Simulation summary

Mg8Pd2Sn3 [Cmmm]; hybrid DFT (HSE06); theoretical band-gap energy: 0.00 eV
Cu5Zn6 [Immm], (010) surface, 9.4 Å film; HSE12s; theoretical band-gap energy: 0.00 eV
SrLa4Pt4, (100) film, about 10 Å thick (on the ordered crystal's own axes); hybrid DFT (HSE06); theoretical band-gap energy: 0.00 eV
michenerite (PdBiTe); hybrid DFT (HSE06); theoretical band-gap energy: 0.00 eV [experiment: band gap = 0 eV (cobaltite type, a metal, no gap)]
Ba2MgSn2 [C2/m]; hybrid DFT (HSE06); theoretical band-gap energy: 0.00 eV
orthorhombic-II HfO2(010) slab, 9.9 Å thick film; HLE16; theoretical band-gap energy: 3.95 eV [experiment: bulk HfO2 (monoclinic, P21/c): band gap = 5.7 eV]
SrCO3(010) slab [P2_1/m], 10.1 Å thick film; TPSS; theoretical band-gap energy: 4.35 eV
ZrNb2VN4 [Imm2]; hybrid DFT (HSE06); theoretical band-gap energy: 0.00 eV
Sr2Pt2Sn [C2/c]; r2SCAN+SOC; theoretical band-gap energy: 0.00 eV
TiNbSi [P-62m]; DFT (r2SCAN); theoretical band-gap energy: 0.00 eV
hexagonal Li3Sb [P6_3/mmc]; vdW-DF2; theoretical band-gap energy: 0.71 eV [experiment: band gap = 1.0 eV (hexagonal, n-type photocathode)]
LaHS2(110) slab [P2_1/m], 10.1 Å thick film; hybrid DFT (HSE06); theoretical band-gap energy: 3.40 eV
tetragonal Fe2B [I4/mcm], (101) surface, 4.8 Å film; MS2; theoretical band-gap energy: 0.00 eV [experiment: bulk Fe2B (I4/mcm): band gap = 0 eV (a metal, no gap)]
Mg3La2Co2(100) slab [C2/m], 5.0 Å thick film; PBEsol+DMFT; theoretical band-gap energy: 0.00 eV
Sc2Se [I4/mmm]; DFT-PBEsol; theoretical band-gap energy: 0.00 eV
Rb2LiCoCl6(11-20) slab [P-3m1], 6.8 Å thick film; hybrid DFT (HSE06); theoretical band-gap energy: 3.63 eV